DFT results

When a surface Ir atom (bonded to 9 Ir, and to S of the adsorbate; 1.2 Å below the adsorbate-free surface's top heavy atom) beside adsorbed atomic S on (2×2) phase of fcc-site O on Ir(111) at 1/4 ML coverage (coverage 0.98 per nm²) is calculated with RPBE ΔSCF on r2SCAN+rVV10 geometries, the BE(Ir 4f7/2) relative to the Fermi edge with single-line experimental calibration is 60.45 eV and the Ir 4f7/2 BE shift from the substrate signal is -0.36 eV.